r2SCAN+rVV10 with HSE06 band edges run on Li₃Sb(100) (Fm3̄m)/BeSe(100) (F4̄3m) interface, lattice match 2 finished: valence offset (film less substrate) = 1.60 eV, conduction offset (film less substrate) = -0.709 eV
r2SCAN+rVV10 run on chalcopyrite BeGeN₂ finished: density = 4.97 g/cm³, energy above competing phases = -173 meV/atom, cohesive energy = 5.19 eV/atom